{"compound": "PdHg2Tl2Cl8", "space_group": "#12", "method": "HSE06", "calculated minimum direct energy gap [eV]": 3.12}
{"compound": "Cr(OH)2F·H2O", "space_group": "P21", "method": "r2SCAN+U+rVV10", "calculated minimum direct energy gap [eV]": 2.89}
{"compound": "NbNaO2", "space_group": "#194", "method": "r2SCAN+rVV10", "B0 [GPa]": 167}
{"compound": "PtPdF6", "space_group": "#148", "method": "r²SCAN", "crystallographic density Dx [g/cm3]": 6.59, "decomposition energy (negative if stable) [meV per atom]": -95, "crystal binding energy relative to isolated atoms [eV atom⁻¹]": 3.41}